With r2SCAN, we obtain for Zr3GeO (space group Cmcm, no. 63) an a of 3.543 Å, a b-axis length of 11.07 Å, a c-axis lattice parameter of 8.563 Å, a mass density of 7.168 g/cm3, a mean NN distance of 2.389 Å and a minimum atomic pair distance r_min of 2.233 Å.